Computed values

compound	symmetry	system	functional	result
cubic diamond (carbon)	-	substitutional Cl dopant (ClC), charge -1, spin 1, about C2v symmetry, nucleus: C with 4 C at 1.53 to 1.55 Å, 2.33 Å from the atom with the most spin, mean of 4 alike	HSE06	isotropic ¹³C hyperfine coupling a 18.7 MHz; axial ¹³C hyperfine coupling b (A∥ = a + 2b) 1.45 MHz; net spin on the atom (in its Voronoi cell) 0.029 electrons; net s spin on the atom (in its PAW sphere) 0.005 electrons; net p spin on the atom (in its PAW sphere) 0.012 electrons
4H-carborundum	-	B–B complex (BC–BSi), 4H polytype, charge -1, spin 1/2, on the hexagonal site of Si and the quasi-cubic site of C, about Cs symmetry, nucleus: C with 4 Si at 1.88 to 1.91 Å, 3.14 Å from the atom with the most spin, mean of 2 alike	HSE06	isotropic ¹³C hyperfine coupling a 9.77 MHz; axial ¹³C hyperfine coupling b (A∥ = a + 2b) 3.68 MHz; net spin on the atom (in its Voronoi cell) 0.033 electrons; net s spin on the atom (in its PAW sphere) 0.002 electrons; net p spin on the atom (in its PAW sphere) 0.019 electrons
beta-Si3N4	P63/m	C on N's site next to C on Si's site, charge 0, spin 1/2, on the N site with 3 Si at a mean 1.73 Å, about Cs symmetry, nucleus: C with 1 C at 1.55 Å and 2 Si at 1.86 Å, part of the defect and with the most spin	DD-PBE0 on HSE06 geometries	isotropic ¹³C hyperfine coupling a 85.8 MHz; axial ¹³C hyperfine coupling b (A∥ = a + 2b) 70.4 MHz; net spin on the atom (in its Voronoi cell) 0.752 electrons
low quartz (silicon(IV) oxide)	-	C–Sn complex (CSi–SnSi), charge +1, spin 1/2, about C1 symmetry, nucleus: C with 3 O at 1.26 to 1.29 Å, part of the defect, 2.53 Å from the atom with the most spin	PBEsol on HSE06 geometries	isotropic ¹³C hyperfine coupling a -0.08 MHz; axial ¹³C hyperfine coupling b (A∥ = a + 2b) 0.87 MHz; net spin on the atom (in its Voronoi cell) -0.001 electrons